DFT results

compound & space group & case & theory & density of states within about 0.2 eV of the Fermi level [states/eV per atom] \\
\hline
trigonal AlB₃P₂As₂ & P3m1 & -1% equibiaxial strain in (0001) & WC+SOC & 0.191 \\
hexagonal CoCu₂Sn₂ & P-6m2 & - & AM05 & 0.374 \\